crystal, space group, system, theory, D(E) averaged from about 0.4 eV below to about 0.4 eV above EF [states/eV per atom]
Ba₃TaTi₂O₉, "P4/mmm, No. 123", +2% biaxial strain in the (001) plane, PBE, 0.198
Si₆C₅Ge, "Cm, No. 8", at 12 GPa, revTPSS, 0.089